First-principles data

DFT-PBEsol run on bcc Mo(110) / 4 atomic planes of W2N (fcc metal with ordered N in half of its octahedral holes)(001) / bcc Mo(110) junction, layers named in order from the bottom, domain matching 8:3:8 in surface cells, strain within 2.6%, close-packed rows offset in azimuth by 8° then 8° relative to the preceding layer (remark: the same calculation in r2SCAN missed its lab check; an idealized interface; a layer is distorted or partly rebuilt; a lower structure may exist) finished: adhesion strength as work of adhesion, W2N to overlying Mo = 5.12 J/m^2
optB88-vdW//rev-vdW-DF2 run on *CH2OH → *HCHO + *H on the Ni/Si-terminated NiSi(111) facet (remark: not checked against measurements) finished: ΔE_r (each adsorbed species calculated separately) = -1.11 eV
r2SCAN ΔSCF on r2SCAN+rVV10 geometries run on hydroxylated alpha-phase Al2O3 (0001) with 15.3 × 10¹⁴ bridging OH groups per cm², C atom (in C9H17N2Zr; bonded to H, 2 C and Zr; one of 5 alike) of the adsorbed product of the step O-H* + ZrCp(NMe2)3 → O-Zr(C5H5)(NMe2)2* + HNMe2, adsorbed at an areal density of 0.73/nm² (remark: its lab check passed, but had no case like this; the product may have lower forms) finished: C 1s core-electron binding energy (CEBE) from the adsorbate-free substrate's vacuum level on a scale anchored to one measured line = 288.25 eV
HSE06 on r2SCAN geometries run on melt-quenched amorphous InGaZnO4 (quench rate 270 K/ps), O atom (bonded to 1 In, 1 Ga and 2 Zn; to 1 In, 1 Ga and 1 Zn without the defect; 3.09 Å from the defect) at interstitial H (charge -1; as H on metal; nearest metals Ga at 1.6 Å, Ga at 2.0 Å, In at 2.6 Å, Zn at 3.5 Å and Zn at 3.5 Å) (remark: such values missed their lab check; a learned potential made the glass; usually not the lowest form at this charge) finished: ¹⁷O NMR quadrupolar coupling parameter C_Q = 2.46 MHz
optB88-vdW//rev-vdW-DF2 run on surface dissociation of adsorbed N2 to 2 adsorbed N atoms on the silicon-terminated (111) facet of NiSi2 (remark: the same calculation in rev-vdW-DF2 missed its lab check; the surface itself rearranges; a much lower path may exist) finished: E_a from the adsorbed reactant = 2.58 eV, apparent activation energy relative to the gas-phase reactant = 2.45 eV
B2GP-PLYP-D3(BJ)//ωB97X-D3(BJ) run on gaseous SiMeI2, name: diiodo(methyl)silicon (remark: not checked against measurements) finished: vertical ionisation energy (VIE) = 7.76 eV, adiabatic ionization energy = 6.90 eV, vertical electron affinity EA_v = 1.61 eV, EA (adiabatic) = 2.52 eV, first VDE of the corresponding monoanion = 3.09 eV
HSE06 on r2SCAN geometries run on amorphous In-Ga-Zn oxide (In:Ga:Zn = 1:1:2), In atom (neighbours O at 2.13, 2.16, 2.18, 2.18 and 2.23 Å; nearest metal Zn at 2.92 Å; 2.5 Å from the defect) at an O vacancy (charge +1; the missing O was bonded to 2 In and 2 Zn; nearest metals In at 2.0 Å, Zn at 2.0 Å, In at 2.5 Å, Zn at 2.6 Å and Zn at 3.5 Å) (remark: a learned potential made the glass; this form is never the stable one in HSE06) finished: s contribution to the local spin moment in the PAW sphere = -0.001 electrons, atomic p spin population (PAW sphere) = 0.000 electrons, on-site d spin population (PAW sphere) = 0.001 electrons
ωB97M-V with measured sublimation enthalpies and rev-vdW-DF2's formation energy of the solid run on reaction Co(Me-amd)2(g) + 4/3 AlH(CH3)2(g) → CoAl(s) + 1/3 AlH2(Me-amd)(g) + 5/3 CH3CN(g) + 13/6 C2H4(g) + 5/3 HCN(g) + 25/6 H2(g), Me-amd: N,N'-dimethylacetamidinate (remark: this method missed its lab check) finished: enthalpy of reaction at 298 K = 2.27 eV
r2SCAN+rVV10 run on freestanding (11-20)-oriented film of wurtzite AlN (P63mc, 10 cation layers thick), each surface carrying 1 added NH3 per 27 Å² (remark: the same calculation in HSE06 missed its lab check; sensitive to the arrangement of H; the k-mesh can miss a band edge) finished: E_vac − E_VBM(bulk) averaged over both surfaces = 5.94 eV
rev-vdW-DF2//r2SCAN+rVV10 run on Nb(110) with a terrace Br coverage of 3.3 nm⁻², etch step *NbBr2 + *Br → NbBr3(g) (the Nb is an adatom, and takes Br from the terrace), A = 1.23 nm² per surface cell (remark: not checked against measurements; the open-shell product is less sure) finished: ΔE_r for forming the separated products = 5.57 eV, desorption energy of the volatile product = 5.41 eV
optB88-vdW//rev-vdW-DF2 run on splitting of chemisorbed NH2 into adsorbed NH and a hydrogen adatom on Si-terminated C54-type TiSi2(111) (remark: not checked against measurements) finished: ΔE_r (each adsorbed species calculated separately) = -0.01 eV
optB88-vdW//rev-vdW-DF2 run on HCOO* → HCO* + O* on Mo(110) (remark: the same calculation in rev-vdW-DF2 missed its lab check) finished: E_a from the adsorbed reactant = 0.19 eV
r2SCAN+rVV10//rev-vdW-DF2 run on the reaction ScI* → Sc* + I* on Al/Sc-terminated Al3Sc(111) (remark: the same calculation in rev-vdW-DF2 missed its lab check; no saddle was found on the path) finished: proposed-path barrier height above the adsorbed initial state = 1.00 eV
ωB97M-V//r2SCAN+rVV10 run on a-HfO2 slab with 6.7 surface OH per nm², (cyclopentadienyl)tris(dimethylamido)hafnium adsorbed on a full inhibitor layer of acetic acid (bound by AcOH + OH* → C2H3O2* + H2O; 6.7 per nm²), slab cell with a surface area of 1.19 nm² (remark: not checked against measurements; one patch of a glass that a learned potential made) finished: energy change on adsorption of the intact molecule (negative if bound) = -1.10 eV
HSE06 on r2SCAN geometries run on a-GaZnO (Ga:Zn = 1:2), O atom (neighbours Ga at 1.87 Å (which has 4 O), Zn at 2.01 Å (4 O), Zn at 2.03 Å (5 O), Zn at 2.36 Å (4 O); 2.66 Å from the defect) at interstitial H (charge 0; as H on metal; nearest metals Zn at 1.6 Å, Zn at 1.7 Å, Ga at 2.6 Å, Zn at 2.7 Å and Zn at 2.9 Å) (remark: a learned potential made the glass; the structure isn't a minimum in HSE06; this form is never the stable one in HSE06) finished: isotropic component of the ¹⁷O hyperfine tensor = -20.2 MHz, smallest-magnitude principal value of the ¹⁷O hyperfine tensor = -4.5 MHz, ¹⁷O HFC tensor principal value of intermediate magnitude = -4.7 MHz, oxygen-17 principal hyperfine parameter A of largest magnitude = -51.3 MHz
ωB97M-V//ωB97X-D3(BJ) run on the gas-phase dissociative ionization e⁻ + RuMeF → RuMe + F⁺ + 2 e⁻ (remark: not checked against measurements) finished: thermodynamic energy threshold E_thr at 0 K = 21.97 eV
B2GP-PLYP-D3(BJ)//ωB97X-D3(BJ) run on Br-atom loss on electron ionization of gaseous CFClBr (products: CFCl⁺ + Br + 2 e⁻) (remark: not checked against measurements) finished: thermodynamic energy threshold E_thr at 0 K = 11.89 eV
r2SCAN-D4//ωB97X-D3(BJ) run on gaseous IrOF3⁻, quartet, anion of: trifluorooxoiridium (remark: a ground state's spin is unsure) finished: E_el(doublet) − E_el(quartet) = 0.06 eV
DFT (r2SCAN) run on the Σ17 (223)[1-10] symmetric tilt grain boundary in fcc Rh finished: radius of the largest interstitial hole, to the nearest nucleus = 2.08 Å
RPBE//rev-vdW-DF2 run on the reaction CCHC* → CHC* + C* on Ru(10-11) (remark: not checked against measurements) finished: ΔE_r (each adsorbed species calculated separately) = -0.77 eV
r2SCAN on r2SCAN+rVV10 geometries run on missing O atom at the (110) 180° domain wall of ferroelectric orthorhombic Hf0.5Zr0.5O2 (space group Pca2₁), with the tetragonal pattern reversed and the polar layers in register, cations ordered in planes that alternate along c, charge 0, defect at (0.25, 0.75, 0.25) of the non-polar parent's cell, 3-fold O site, one defect per 74 Å² of wall (remark: not checked against measurements) finished: trapping energy of the defect at the domain wall, positive if attractive = 0.302 eV, magnitude of the defect energy difference between the two domains = 0.002 eV
PBEsol + Boltzmann transport with a constant mean free path run on L21 Ni2ZrAl, r2SCAN-relaxed structure (remark: the same calculation in r2SCAN missed its lab check; the lattice has imaginary phonons at 295 K in one or more functionals) finished: single-band carrier concentration at 295 K from the absolute value of the mean R_H = 83.0 ×10²² cm⁻³, Hall mobility at 295 K normalized to a 1 nm mean free path = 0.0799 cm²/(V s)
harmonic transition-state theory on RPBE//rev-vdW-DF2 run on the reaction WHCl5* → WCl5* + H* on W(110) (remark: the saddle is mainly another motion than the bond's breaking) finished: log10 of the reverse rate constant in s⁻¹ at 300 °C, per site at unit coverages = 0.6
r2SCAN on r2SCAN+rVV10 geometries run on Ir(111)-(2×2)-O (θ = 1/4, fcc sites), F atom (bonded to Ir of the surface; F-surface Ir 2.00 Å; one of 2 alike) of reacted NF3 (split into NO (with O from the slab, with no bond to the surface) and 3 × F (on Ir)), adsorbed at an areal density of 0.98/nm² (remark: other products may be lower) finished: initial-state Bader charge of F (no core hole) = -0.57 e, Bader charge of F with the core hole (hole charge included) = 0.00 e, core-hole-induced increase in the adsorbate's Bader electron count (overestimates CT) = 0.58, peak-to-peak variation of the initial-state fluorine 1s shift among like atoms = 0.14 eV
HSE06+rVV10 on r2SCAN+rVV10 geometries run on single Ir adatom on free-standing monolayer h-BN with an H-terminated six-atom ring vacancy (6 rim atoms, one H each) (remark: the same calculation in r2SCAN+rVV10 missed its lab check; the top is a crossing of two electronic states) finished: E_TS − E_free atom for penetration through the sheet = -1.24 eV, energy change from an adatom on the pristine sheet to the transition state for crossing the sheet = -0.34 eV
r2SCAN+rVV10 run on Ga-substituted Al0.67Sc0.33N in the layered hexagonal phase, kept flat, with Ga at 33.3% cation-site occupancy, zero stress, one Sc16Al16Ga16N48 special quasirandom structure (SQS) finished: CN_eff(N) = 4.4, mean N bond length = 2.027 Å
r2SCAN with HSE06 band edges run on alpha-quartz silicon(IV) oxide [P3221], B_i defect (remark: a lower state may be missing; the host's gap may be too narrow) finished: (-1/+1) thermodynamic transition level above the valence band edge = 4.82 eV, (-1/+1) thermodynamic transition level below the conduction band edge = 2.98 eV, (-2/-1) thermodynamic transition level above the valence band edge = 7.37 eV, (-2/-1) thermodynamic transition level below the conduction band edge = 0.42 eV
r2SCAN+rVV10 run on zero-bias junction of FE Hf0.5Zr0.5O2(001) (Pca2_1) with Ti-terminated TiN(111) on both sides, 8 cation planes thick, ordered alloy, at +2% biaxial strain, rock-salt TiN strained to fit the film, abrupt single-domain model, polarization counted from cubic fluorite, at the interface that the polarization points toward (remark: not checked against measurements; the film reconstructed here) finished: areal density of O(film)–Ti(electrode) contacts = 21.8 per nm², shortest O(film)–Ti(electrode) distance = 2.04 Å, average O–Ti contact length (O in the film, Ti in the electrode) = 2.17 Å, areal density of Zr(film)–Ti(electrode) contacts = 12.1 per nm², shortest Zr(film)–Ti(electrode) distance = 2.82 Å, average Zr–Ti contact length (Zr in the film, Ti in the electrode) = 3.20 Å
r2SCAN on r2SCAN+rVV10 geometries run on clean RuAl(110) surface, surface Ru atom (bonded to 6 Al and 4 Ru, and to 3 C of the adsorbate; 0.2 Å above the adsorbate-free surface's top heavy atom) beside reacted MgCp2 (split into C5H5Mg (on Al and Ru) and C5H5 (on Ru)), adsorbed at an areal density of 1.00/nm² (remark: other products may be lower) finished: initial-state Bader charge of Ru (no core hole) = -1.23 e, Bader charge of Ru with the core hole (hole charge included) = -1.20 e
PBE0-D3(BJ)//ωB97X-D3(BJ) run on MoO2F + HF abstraction channel of the gas-phase H + MoO2F2 reaction (remark: the same calculation in ωB97M-V missed its lab check on transition metals' reaction enthalpies) finished: enthalpy of reaction at 298 K = -11.2 kJ/mol
rev-vdW-DF2 run on solid W(C4H6F3O)4O (C4H6F3O has SMILES CC(C)([O-])C(F)(F)F), molecular crystal, space group C2/c, Z = 2 in the primitive cell (remark: this method missed its lab check on differences between like compounds; melting and decomposition are ignored; this method overstates metal-organics' vapor pressures, on average over tenfold; a very soft mode may overstate the entropy and pressure; this functional's sublimation energies depend on the pseudopotentials) finished: log₁₀(P_sat/Pa) at 25 °C = -4.2, log₁₀(P_sat/Pa) at 100 °C = 0.1, log₁₀(P_sat/Pa) at 150 °C = 2.2, log₁₀(P_sat/Pa) at 200 °C = 3.7, temperature giving 1 Torr saturation vapor pressure over the solid = 422 K
r2SCAN+rVV10 run on initially bare Si(100), with buckled dimers (p(2×2)), after adsorbing 6.8 Cl per nm², 1.18 nm² cell (remark: this method missed its lab check on level shifts) finished: E_v of the slab relative to E_vac = -6.19 eV, conduction band minimum of the slab relative to vacuum = -4.91 eV